{"compound": "amorphous In-Ga-Zn oxide (In:Ga:Zn = 4:2:3)", "system": "O vacancy (charge +1; the missing O was bonded to 2 In and 1 Zn; nearest metals In at 2.0 Å, Zn at 2.1 Å, In at 2.2 Å, Ga at 3.5 Å and In at 3.5 Å)", "method": "r2SCAN", "remark": "not checked against measurements; a learned potential made the glass; it may ionize in a larger cell; this form is never the stable one in HSE06", "standard deviation of the full EPR spectrum due to In, Ga and H hyperfine splittings [mT]": 349.7, "overall ESR hyperfine broadening from In, Ga and H nuclei (standard deviation σ, single dominant nucleus excluded) [mT]": 113.6, "spin participation number divided by the number of atoms in the cell (N ≈ 170)": 0.064}
{"compound": "the gas-phase ion-pair formation e⁻ + SnS → Sn⁺ + S⁻ + e⁻", "method": "ωB97M-V//ωB97X-D3(BJ)", "remark": "not checked against measurements", "reaction threshold energy from thermochemistry at 0 K [eV]": 9.69}
{"compound": "gas-phase dissociative electron attachment e⁻ + SiMe(SiH3) → SiMe⁻ + SiH3", "method": "r2SCAN-D4//ωB97X-D3(BJ)", "remark": "not checked against measurements", "reaction threshold energy from thermochemistry at 0 K [eV]": 1.40}
{"compound": "TiO2 (amorphous)", "system": "one Ar atom", "method": "transition-state theory on r2SCAN on r2SCAN+rVV10 geometries", "remark": "not checked against measurements; a learned potential made the glass; uncertain by an order of magnitude or more; a real film may be far more permeable; in some cells the gas only turns or shifts at the saddle, or the barrier is only a lower bound for its path, or a lower path may be missing, or what the saddle joins is unconfirmed, or the top is approximate, as no saddle converged", "dilute-gas permeability at 25 °C (log10 of the value in mol/(m s Pa), median of 5 cells)": -87.9, "dilute-gas permeability at 200 °C (log10 of the value in mol/(m s Pa), median of 5 cells)": -60.6, "dilute-gas permeability at 400 °C (log10 of the value in mol/(m s Pa), median of 5 cells)": -46.8}
{"compound": "CH3CCH(ads) → CH3CC(ads) + H(ads) on Si-terminated IrSi(011) (axes b < a < c)", "method": "RPBE//rev-vdW-DF2", "activation barrier relative to the adsorbed reactant [eV]": 1.29, "TS energy vs. gas-phase reactant [eV]": -0.02}
{"compound": "amorphous InGaZnO4 with a low mass density of 5.24 g cm⁻³", "system": "O atom (bonded to 3 In at 2.12 to 2.15 Å), defect-free, quenched sample 8", "method": "r2SCAN with semicore states", "remark": "such values missed their lab check; a learned potential made the glass; the sign means little, as η is near 1", "C_Q (e²qQ/h) of ¹⁷O [MHz]": 2.26}
{"compound": "wurtzite ZnO doped with 25% Ca on the cation sites", "system": "stress-free, one quasi-random Zn36Ca12O48 cell", "method": "r2SCAN+rVV10", "remark": "not checked against measurements", "ε_11^S (static, ⊥ c)": 8.33, "static relative permittivity ε_r along c at constant strain": 10.34}
{"compound": "bare Co(0001)", "system": "MoO2Br2 adsorbed, 0.84 nm² cell", "method": "transition-state theory on optB88-vdW//r2SCAN+rVV10", "remark": "not checked against measurements; the adsorbed molecule has a nearly broken bond", "molecular desorption activation energy from the local Arrhenius slope at 250 °C [eV]": 2.45, "log10(k_des/s⁻¹) for molecular desorption at 150 °C": -11.8, "log10(k_des/s⁻¹) for molecular desorption at 250 °C": -6.2, "log10(k_des/s⁻¹) for molecular desorption at 350 °C": -2.4, "log10(k_des/s⁻¹) for molecular desorption at 450 °C": 0.3}
{"compound": "α-quartz SiO2", "space_group": "P3221", "system": "C on Si's site next to interstitial O, charge -1, spin 1/2, about C1 symmetry, nucleus: O with 1 C at 1.32 Å and 1 Si at 1.84 Å, part of the defect, 2.17 Å from the atom with the most spin", "method": "HSE06", "remark": "this charge is never the stable one", "p-projected spin magnetization within the atom's PAW sphere [electrons]": 0.133}
{"compound": "bare Ir(111) following bromine adsorption, 5.2 × 10¹⁴ cm⁻² Br added", "system": "0.76 nm² cell", "method": "r2SCAN+rVV10", "remark": "from a provisional projection", "⟨ICOHP⟩ of the Br–Ir bonds of an fcc-site Br adatom bonded to 3 Ir [eV]": -1.57, "mean ICOBI bond order of the Br–Ir bonds of an fcc-site Br adatom bonded to 3 Ir": 0.25}
{"compound": "LuB2C", "space_group": "Pbam", "system": "r2SCAN structure, axes c < a < b", "method": "PBEsol", "resistivity–mean free path product for transport along a, constant-λ approximation [×10⁻¹⁶ Ω m²]": 17.8, "(ρ₀λ)_b, constant mean free path [×10⁻¹⁶ Ω m²]": 30.7, "resistivity–mean free path product for transport along c, constant-λ approximation [×10⁻¹⁶ Ω m²]": 13.2, "constant-mean-free-path ρλ (harmonic mean over the three principal axes) [×10⁻¹⁶ Ω m²]": 18.2}
{"compound": "isolated GaN(11-20) slab of 10 cation planes built from the P6_3mc wurtzite phase", "system": "with 3 HF taken up on each face per 29 Å² cell", "method": "one-shot HSE06 on r2SCAN+rVV10 orbitals and geometries", "remark": "not checked against measurements", "surface energy γ (mean of both faces, relative to the crystal and free HF at 0 K) [J m⁻²]": -1.1, "formation energy from bulk wurtzite (P63mc) and free HF molecules at 0 K [meV per cation]": -191.4, "average adsorption energy E_ads per HF molecule, referenced to the clean slab (negative if favourable) [eV]": -1.754}
{"compound": "Zn/Ta co-substituted wurtzite AlN with cation-site fractions of 25% Zn and 12.5% Ta", "system": "stress-free, one quasi-random Al30Zn12Ta6N48 cell, uniform polarization reversal through the layered hexagonal structure", "method": "LDA", "remark": "the same calculation in r2SCAN+rVV10 missed its lab check; real films switch at far lower fields", "intrinsic coercive field for forward switching, from the steepest slope of the energy path [MV/cm]": 16.4, "ideal coercive field from the steepest point of the switching energy profile, backward [MV/cm]": 16.4}
{"compound": "diamond-cubic Ge", "space_group": "Fd-3m", "system": "sulfur on a lattice site complexed with the oxygen interstitial, at the measured lattice, charge +2, atom: S with 4 Ge at 2.40 to 2.57 Å and 1 O at 2.81 Å, part of the defect", "method": "r2SCAN", "ground-state Bader charge of S [e]": -0.75}
{"compound": "SiMe3(OMe) adsorbed on bare C54-TiSi2(001)", "system": "coverage 0.64 per nm², intact", "method": "rev-vdW-DF2", "remark": "not checked against measurements; the thin slab distorts; the surface is metastable, as it has a lower form; at best metastable, as a reacted form is lower in r2SCAN+rVV10; a bond of the surface opens", "adsorption energy, negative when adsorption is favourable [eV]": -1.11}
{"compound": "H-terminated Si(110) (one H per top-layer Si atom)", "system": "Mo atom (in ClMoO2; bonded to 2 O and Cl, and to Si of the surface) of the adsorbed product of the step Si-H* + MoO2Cl2 → Si-MoO2Cl* + HCl, coverage 0.80 per nm²", "method": "r2SCAN on r2SCAN+rVV10 geometries", "remark": "the product may have lower forms; less sure, as electrons probably drifted into a level that the hole pulls down", "Bader charge of Mo with the core hole (hole charge included) [e]": 1.61, "Bader electron gain ΔN of the adsorbate in response to core ionization (overestimates the transferred charge)": 0.85}